Task: estimate the Boltzmann equation in the hybrid HSE06 result for ErHS [P-6m2] (temperature: 300, grain: 20).
Answer: mean phonon thermal conductivity at 300 K from Boltzmann transport with the HSE06 hybrid functional 22.81 W m-1 K-1, HSE06 Boltzmann-transport lattice thermal conductivity κ_l along the poorest-conducting direction at 300 K 20.95 W m-1 K-1, κ_L,max/κ_L,min at 300 K (HSE06, BTE) 1.13, mean ratio of phonon linewidth to phonon frequency at 300 K from the Boltzmann equation with HSE06 force constants 0.46 %, coherence (tunnelling) conductivity normalised to total κ_L at 300 K (HSE06 + BTE) 0.07 % and orientation-averaged phonon thermal conductivity at 300 K for a crystallite size of 20 nm, calculated with the HSE06 hybrid functional 5.2 W m-1 K-1

Q: What does Boltzmann equation in the hybrid HSE06 give for MgGeN2 [Pmc21] (temperature: 300)?
A: The mean phonon thermal conductivity at 300 K from Boltzmann transport with the HSE06 hybrid functional is 84.37 W m-1 K-1, the lowest principal lattice thermal conductivity κ_lat at T = 300 K with the HSE06 hybrid functional is 60.3 W m-1 K-1, the κ_L,max/κ_L,min at 300 K (HSE06, BTE) is 1.86, the mean ratio of phonon linewidth to phonon frequency at 300 K from the Boltzmann equation with HSE06 force constants is 0.40 % and the coherence (tunnelling) conductivity normalised to total κ_L at 300 K (HSE06 + BTE) is 0.14 %.

Q: What does Boltzmann equation in the hybrid HSE06 give for RbTaN2 [Pna21] (temperature: 300)?
A: The mean phonon thermal conductivity at 300 K from Boltzmann transport with the HSE06 hybrid functional is 1.46 W m-1 K-1, the HSE06 Boltzmann-transport lattice thermal conductivity κ_l along the poorest-conducting direction at 300 K is 1.27 W m-1 K-1, the κ_L,max/κ_L,min at 300 K (HSE06, BTE) is 1.34, the mean ratio of phonon linewidth to phonon frequency at 300 K from the Boltzmann equation with HSE06 force constants is 6.16 % and the coherence (tunnelling) conductivity normalised to total κ_L at 300 K (HSE06 + BTE) is 32.32 %.

Task: estimate the Boltzmann equation in the hybrid HSE06 result for VB2O4 [C2/c] (temperature: 300, grain: 20) (remark: without scattering by spins).
Answer: mean phonon thermal conductivity at 300 K from Boltzmann transport with the HSE06 hybrid functional 39.17 W m-1 K-1, HSE06 Boltzmann-transport lattice thermal conductivity κ_l along the poorest-conducting direction at 300 K 33.08 W m-1 K-1, κ_L,max/κ_L,min at 300 K (HSE06, BTE) 1.44 and orientation-averaged phonon thermal conductivity at 300 K for a crystallite size of 20 nm, calculated with the HSE06 hybrid functional 11.1 W m-1 K-1

Q: What does Boltzmann equation in the hybrid HSE06 give for InIrS3 [R-3] (temperature: 300)?
A: The mean phonon thermal conductivity at 300 K from Boltzmann transport with the HSE06 hybrid functional is 8.85 W m-1 K-1, the HSE06 Boltzmann-transport lattice thermal conductivity κ_l along the poorest-conducting direction at 300 K is 6.20 W m-1 K-1, the κ_L,max/κ_L,min at 300 K (HSE06, BTE) is 1.64, the mean ratio of phonon linewidth to phonon frequency at 300 K from the Boltzmann equation with HSE06 force constants is 0.87 % and the coherence (tunnelling) conductivity normalised to total κ_L at 300 K (HSE06 + BTE) is 1.44 %.

Q: What does Boltzmann equation in the hybrid HSE06 give for PbHfO4 [Cmmm] (temperature: 300, grain: 20)?
A: The mean phonon thermal conductivity at 300 K from Boltzmann transport with the HSE06 hybrid functional is 22.97 W m-1 K-1, the HSE06 Boltzmann-transport lattice thermal conductivity κ_l along the poorest-conducting direction at 300 K is 17.84 W m-1 K-1, the κ_L,max/κ_L,min at 300 K (HSE06, BTE) is 1.72, the mean ratio of phonon linewidth to phonon frequency at 300 K from the Boltzmann equation with HSE06 force constants is 1.35 %, the coherence (tunnelling) conductivity normalised to total κ_L at 300 K (HSE06 + BTE) is 1.19 % and the orientation-averaged phonon thermal conductivity at 300 K for a crystallite size of 20 nm, calculated with the HSE06 hybrid functional is 8.1 W m-1 K-1.

Task: estimate the Boltzmann equation in the hybrid HSE06 result for LiPN2 [I-42d] (temperature: 300).
Answer: mean phonon thermal conductivity at 300 K from Boltzmann transport with the HSE06 hybrid functional 44.04 W m-1 K-1, lowest principal lattice thermal conductivity κ_lat at T = 300 K with the HSE06 hybrid functional 42.0 W m-1 K-1, κ_L,max/κ_L,min at 300 K (HSE06, BTE) 1.16, mean ratio of phonon linewidth to phonon frequency at 300 K from the Boltzmann equation with HSE06 force constants 0.52 % and coherence (tunnelling) conductivity normalised to total κ_L at 300 K (HSE06 + BTE) 0.92 %

Q: What does Boltzmann equation in the hybrid HSE06 give for AlWO4 [C2/m] (temperature: 300)?
A: The mean phonon thermal conductivity at 300 K from Boltzmann transport with the HSE06 hybrid functional is 31.85 W m-1 K-1, the HSE06 Boltzmann-transport lattice thermal conductivity κ_l along the poorest-conducting direction at 300 K is 17.98 W m-1 K-1, the κ_L,max/κ_L,min at 300 K (HSE06, BTE) is 2.49, the mean ratio of phonon linewidth to phonon frequency at 300 K from the Boltzmann equation with HSE06 force constants is 0.90 % and the coherence (tunnelling) conductivity normalised to total κ_L at 300 K (HSE06 + BTE) is 2.00 %.